Q: What does SevenNet-l3i5 (machine-learned potential) give for Hf₂Nb₅ in No. 166 (remark: doubtful: it relaxed to a cell whose proportions differ from the given one's by over 8%)?
A: The ΔHf is 0.1 eV atom⁻¹.

Task: estimate the DFT-HSE06 result for PtRh₂Zn in No. 65.
Answer: ΔHf -0.3 eV atom⁻¹

Q: What does MACE-MPA-0 (machine-learned potential) give for YbRu₂Si₂ in No. 139?
A: The ΔHf is -0.8 eV atom⁻¹.

Task: estimate the RPA@PBEsol result for Ta2CrFe in Fm-3m (remark: doubtful: it includes the strain energy of another functional's geometry).
Answer: ΔHf -0.1 eV atom⁻¹

Q: What does PET-OMAD-S (machine-learned potential) give for SnP₂ in No. 205?
A: The ΔHf is 0.0 eV atom⁻¹.

Q: What does SCAN+rVV10 give for Cs3RbN6I2 in P4?
A: The ΔHf is -0.8 eV atom⁻¹.

Task: estimate the DFT-HSE06 result for Mg₂HfO₄ in No. 12.
Answer: ΔHf -3.2 eV atom⁻¹

Task: estimate the r2SCAN+D3(BJ)-ATM result for Ca₄Cl₃FAt₄ in No. 121.
Answer: ΔHf -2.4 eV atom⁻¹

Q: What does DFT-PBEsol give for Co3PtSi8 in Pm-3m?
A: The ΔHf is -0.6 eV atom⁻¹.

Task: estimate the DFT-HSE06 result for Ba₂SrMgO in No. 123.
Answer: ΔHf -1.0 eV atom⁻¹

Q: What does DFT-PBEsol give for MgCdNb₂S₇ in No. 5?
A: The ΔHf is -0.8 eV atom⁻¹.

Task: estimate the HSE06+D3(BJ) result for Hg2PI2 in P-1.
Answer: ΔHf -0.4 eV atom⁻¹

Task: estimate the DFT (LDA) result for ZrNiSi₂ in No. 99.
Answer: ΔHf -0.6 eV atom⁻¹

Task: estimate the DFT-PBEsol result for Rb₃AgI₂ in No. 71.
Answer: ΔHf -1.0 eV atom⁻¹

Task: estimate the RPA@r2SCAN result for A15 V₃Sn in No. 223.
Answer: ΔHf -0.2 eV atom⁻¹
Measurements on V3Sn (Pm-3n) find a formation enthalpy of -66.9 kJ/mol (cubic, 298 K).

Task: estimate the optB88-vdW result for Sr₂AgIn₃ in No. 8 (remark: doubtful: it includes the strain energy of another functional's geometry).
Answer: ΔHf -0.5 eV atom⁻¹